Simulation summary

Formula; System; Method; Remark; Result
wurtzite-structure GaN with 25% of its cation sites occupied by Sc; zero stress, single Ga36Sc12N48 SQS, monodomain state; DFT-r2SCAN; the same calculation in r2SCAN+rVV10 missed its lab check; "piezoelectric constant d33 8.2 pm/V; piezoelectric constant d31 -3.3 pm/V; piezoelectric constant d15 -3.0 pm/V; piezoelectric constant d33,f of a clamped film (along c) 5.30 pm/V"
wurtzite AlN with Ca on 16.7% of the cation sites and V on 8.33% of the cation sites; stress-free, one quasi-random Al36Ca8V4N48 cell, single domain; DFT-HSE06; the same calculation in r2SCAN+rVV10 missed its lab check; "piezoelectric constant d33 8.1 pm/V; piezoelectric constant d31 -3.3 pm/V; piezoelectric constant d15 -4.2 pm/V; piezoelectric constant d33,f of a clamped film (along c) 5.33 pm/V"
In and Lu co-doped wurtzite AlN (8.33% and 8.33% of cation sites, respectively); zero stress, single Al40In4Lu4N48 SQS, monodomain state; DFT-PBEsol; the same calculation in r2SCAN+rVV10 missed its lab check; "piezoelectric constant d33 7.6 pm/V; piezoelectric constant d31 -3.2 pm/V; piezoelectric constant d15 -3.8 pm/V; piezoelectric constant d33,f of a clamped film (along c) 5.28 pm/V"
polar orthorhombic ZrO2 whose cation sites are 6.25% Al and 3.12% Si, with 1.56% of the O sites vacant to compensate; 0 GPa, Zr29Al2SiO63 quasirandom supercell, single configuration, single domain, 1-axis on the long axis, 3-axis on the polarization vector as defined from cubic fluorite; DFT-HSE06; "not checked against measurements; the polar phase is strongly distorted"; "piezoelectric constant d33 -1.4 pm/V; piezoelectric constant d31 -2.6 pm/V; piezoelectric constant d32 -2.5 pm/V; piezoelectric constant d15 -9.7 pm/V; piezoelectric constant d24 11.2 pm/V; piezoelectric constant d33,f of a clamped film (along c) -2.92 pm/V"
polar orthorhombic Hf0.5Zr0.5O2 whose cation sites are 6.25% La and 3.12% Ce, with 1.56% of the O sites vacant to compensate; 0 GPa, Zr15Hf14La2CeO63 quasirandom supercell, single configuration, single domain, 1-axis on the long axis, 3-axis on the polarization vector as defined from cubic fluorite; DFT-PBEsol; not checked against measurements; "piezoelectric constant d33 -2.6 pm/V; piezoelectric constant d31 -1.5 pm/V; piezoelectric constant d32 -2.5 pm/V; piezoelectric constant d15 -2.6 pm/V; piezoelectric constant d24 9.1 pm/V; piezoelectric constant d33,f of a clamped film (along c) -4.01 pm/V"
Mg and Ta co-doped wurtzite AlN (16.7% and 8.33% of cation sites, respectively); zero stress, single Al36Mg8Ta4N48 SQS, monodomain state; r²SCAN+rVV10; this method missed its lab check; "piezoelectric constant d33 9.0 pm/V; piezoelectric constant d31 -3.4 pm/V; piezoelectric constant d15 -2.7 pm/V; piezoelectric constant d33,f of a clamped film (along c) 6.38 pm/V"
polar orthorhombic (Pca21) Hf0.5Zr0.5O2 with Ho on 6.25% of the cation sites and compensating vacancies on 1.56% of the O sites; stress-free, one quasi-random Hf15Zr15Ho2O63 cell, single domain, axis 1 the long one and 3 along the polarization as counted from fluorite; DFT-HSE06; not checked against measurements; "piezoelectric constant d33 -1.5 pm/V; piezoelectric constant d31 -3.3 pm/V; piezoelectric constant d32 -2.1 pm/V; piezoelectric constant d15 -3.4 pm/V; piezoelectric constant d24 6.4 pm/V; piezoelectric constant d33,f of a clamped film (along c) -3.08 pm/V"
polar orthorhombic (Pca21) ZrO2 with Al on 18.8% of the cation sites and compensating vacancies on 4.69% of the O sites; stress-free, one quasi-random Zr26Al6O61 cell, single domain, axis 1 the long one and 3 along the polarization as counted from fluorite; r²SCAN+rVV10; "not checked against measurements; the polar phase is strongly distorted; functionals disagree widely"; "piezoelectric constant d33 -0.6 pm/V; piezoelectric constant d33,f of a clamped film (along c) -1.22 pm/V"